Computed values

the reaction SiF2N(CH3)2* → N(CH3)2* + SiF2* on Si-terminated ZrSi2(021) (axes c < a < b)
functional: harmonic transition-state theory on rev-vdW-DF2
remark: this method missed its lab check on barriers
log10 of the rate constant of the forward reaction in s⁻¹ at 200 °C: 5.7
log10 of the rate constant of the forward reaction in s⁻¹ at 300 °C: 6.8
log10 of the rate constant of the forward reaction in s⁻¹ at 400 °C: 7.7
log10 kb (s⁻¹ per site, unit coverages) at 300 °C: 3.9

monoclinic Hf0.5Zr0.5O2, space group P21/c, with Ge on 3.12% and Ti on 3.12% of cation sites, zero stress, one Hf15Zr15GeTiO64 special quasirandom structure (SQS)
functional: LDA
remark: not checked against measurements
total energy difference with respect to the polar Pca2_1 polymorph: -44.7 meV per formula unit

HfO2 with the monoclinic P21/c structure, Ag acceptors on 6.25% of the cation sublattice, O-site vacancies (4.69%) providing charge compensation, zero stress, one Hf30Ag2O61 special quasirandom structure (SQS)
functional: r²SCAN+rVV10
effective coordination number of Ag: 3.5
average first-shell bond length of Ag: 2.260 Å
effective coordination number of Hf: 6.5
average first-shell bond length of Hf: 2.116 Å
effective coordination number of O: 3.3
average first-shell bond length of O: 2.119 Å

ordered ZnSe0.25S0.75 in P-43m, As at an interstitial site, alloy with an ordered atomic arrangement
functional: DD-RSH-CAM
remark: a lower state may be missing; this method missed its lab check
trap level Et − Ev (+1/0): 1.85 eV
trap depth Ec − Et (+1/0): 1.85 eV
trap level Et − Ev (0/−1): 2.49 eV
trap depth Ec − Et (0/−1): 1.22 eV

NH3-assisted hydrolysis of the Si–H bond of the silicon cluster model Si(SiH3)2(OH)-H in aqueous solution, plus 3 explicit H2O, etchant conc. 1 M, proceeding associatively
functional: ωB97M-V/C-PCM//B3LYP-D4
remark: this method missed its lab check; in ωB97M-V/SMD it lies below a neighboring minimum, so is no barrier from that side
Gibbs free energy of TS3 (H transfer) relative to the separated reactants at 25 °C: 65.1 kJ mol⁻¹

the reaction Ti(CH3)2Cp2* → Ti(CH2)(CH3)Cp2* + H* on Si-terminated C54-TiSi2(111) precovered with 5.5 I per nm², 1.82 nm² cell
functional: RPBE//rev-vdW-DF2
remark: the surface itself rearranges; the layer rearranges into a higher form than its reference, and a lower one may exist; the reactant is unbound in this method, so this means little
intrinsic activation energy of the surface step, from the adsorbed reactant: 2.34 eV

gaseous MnBr(CO)4, name: bromotetracarbonylmanganese
functional: binary-encounter-Bethe (BEB) theory on G0W0 levels//ωB97X-D3(BJ)
remark: not checked against measurements
total cross section for ionization by electron impact at 70 eV: 19.1 Å²
total cross section for ionization by electron impact at 100 eV: 19.4 Å²
total cross section for ionization by electron impact at 200 eV: 16.5 Å²
total cross section for ionization by electron impact at 500 eV: 10.3 Å²
total cross section for ionization by electron impact at 1000 eV: 6.41 Å²

amorphous In-Ga-Zn oxide (In:Ga:Zn = 2:3:1), O atom (bonded to 2 In and 1 Ga; 2.82 Å from the defect) at an O vacancy (charge +2; the missing O was bonded to 1 In and 2 Ga; nearest metals Ga at 2.2 Å, In at 2.2 Å, Ga at 2.8 Å, Zn at 3.0 Å and In at 3.1 Å)
functional: r2SCAN
remark: not checked against measurements; a learned potential made the glass; without the cell's charged background, about 0.2 eV higher per unit of positive charge; with the core hole its sign may differ
O 1s XPS binding energy shift (initial-state approximation) referenced to the mean of all O sites in the defect-free film: 0.41 eV
ΔEB(O 1s, initial state) with respect to the same site in the defect-free cell: 0.17 eV

Si(110), with one H on each top Si atom, etch step (*Si)SiH3 + *Si-H → *Si-*Si + SiH4(g) (SiH4 leaving, with a neighbour's H; once the site has reacted with 2 H2), 1.25 nm² cell
functional: HSE06-D3(BJ)//r²SCAN+rVV10
remark: its k-points omit Γ, so the gap may be too wide; the saddle covers only part of the step
theoretical band gap of the thin slab at the transition state, including surface states: 1.28 eV

gaseous SiCl2(NMe2)2, name: dichlorobis(dimethylamino)silane
functional: G0W0@ωB97X-D3(BJ)//ωB97X-D3(BJ)
remark: not checked against measurements
ionisation energy of occupied level 15, counted from the highest, degenerate levels grouped: 20.7 eV
ionisation energy of occupied level 16, counted from the highest, degenerate levels grouped: 21.3 eV
ionisation energy of occupied level 17, counted from the highest, degenerate levels grouped: 23.2 eV
ionisation energy of occupied level 18, counted from the highest, degenerate levels grouped: 24.8 eV
ionisation energy of occupied level 19, counted from the highest, degenerate levels grouped: 25.3 eV
ionisation energy of occupied level 20, counted from the highest, degenerate levels grouped: 27.9 eV

SiO2 on Si0.5Ge0.5(001) pseudomorphic to Si, Si dangling bond (backed by two Si and one Ge, a model of the Pb1 centre) near the interface, 1.0 Å into the Si0.5Ge0.5 from interface 1, total charge 0, reaction: Si• + HCl → Si-Cl + H
functional: HISS
remark: one path at one site in one model; not checked against measurements
EIS relative to neutral DB + HCl(g): 0.17 eV
final-state energy relative to the isolated neutral dangling bond and gas-phase HCl: 1.41 eV
reaction energy for infinitely separated reactants and products: 1.39 eV

As2Se3 in C2/m, Sc replacing As, 4i Wyckoff site, 6 Se neighbours, mean distance 2.68 Å, most favourable growth conditions, Δμ_Sc = -4.64 eV and Δμ_As = 0 eV relative to the elemental phases
functional: r²SCAN+rVV10 with HSE06 band edges
remark: not checked against measurements
defect formation energy at the valence band maximum (q = +2): 0.52 eV
defect formation energy at the valence band maximum (q = 0): 0.06 eV
formation energy with the Fermi level at midgap: 0.06 eV

clean MgO(100) surface, C atom (bonded to O and Mo, and to O of the surface) of intact adsorbed Mo(CO)6, adsorption density 0.71 nm⁻²
functional: r²SCAN ΔSCF on r²SCAN+rVV10 geometries
remark: not checked against measurements; a bond of the surface opens; less sure, as electrons probably drifted into a level that the hole pulls down
C 1s CLS relative to the C bonded to O and Mo in gas-phase molybdenum hexacarbonyl: -1.97 eV
final-state (screening) part of the C 1s shift (relative to C bonded to O and Mo in gaseous hexacarbonylmolybdenum): -1.11 eV

ordered Hf0.5Zr0.5O2 in Pc, Fe replacing Hf, net spin moment: 4 μB for charge +2, 5 μB for charge +1, metastable defect configuration for charge +2
functional: DD-r²SCAN
remark: the same atoms are lower as another defect; may be a broken-symmetry spin state; the spin is unsure; such values missed their lab check
vertical emission energy for radiative electron capture at charge state +2: 4.25 eV

RuTi in Pm-3m, Rh migration by the vacancy mechanism, on Ru's site, paired with a vacancy of Ru
functional: PBEsol on r²SCAN geometries
remark: not checked against measurements
impurity–vacancy binding energy (positive if attractive): 0.08 eV

clean Si(001)-2x1 with its in-plane lattice constant changed by +3.0%, neutral S atom on Si's site, surface cell area 2.51 nm²
functional: r²SCAN+rVV10
remark: a bare dimer is flat rather than buckled in some state; its electronic state is in doubt; on this stretched face a flat dimer may be lower; the reference's carrier lies at the surface, so it depends on that one's depth
mean S–host bond length at a layer-4 site between the dimer rows: 2.51 Å
mean distance from sulfur in the sixth atomic layer to its bonded host neighbours: 2.48 Å